Calculated properties

- bare amorphous InGaZnO4, surface Ga atom (bonded to 4 O, and to N of the adsorbate; 2.0 Å below the adsorbate-free surface's top heavy atom) beside intact adsorbed Zr(NMe2)4, coverage 0.86 per nm²: PBEsol ΔSCF on r²SCAN+rVV10 geometries (remark: its lab check passed, but had no case like this; one small patch, and a learned potential made the glass; partly dissociated, with a bond stretched by over 18%; its calibration, in a metal, may not carry over) core-level Ga 2p3/2 binding energy (from the vacuum level of the adsorbate-free surface, calibrated to one measured line) 1122.77 eV